Calculated properties

Crystal & Method & Nearest-neighbour Al_ads–W_surf distance [Å] & d_Al–Cl of the adsorbed species [Å] \\
\hline
AlCl(ads) on W(110) & rev-vdW-DF2 & 2.63 & 2.11 \\